r2SCAN + T-matrix and Boltzmann transport run on 4H-SiC, Ge_{Si} center, polytype 4H, site Si_h, defect charge q = 0, defect conc. 1E20/cm3, temp. 300 K, relaxation-time approx. (remark: this method missed its lab check) finished: phonon frequency (below which 50% of the heat is carried) = 3.1 THz, phonon mean free path (below which 50% of the heat is carried) = 1200 nm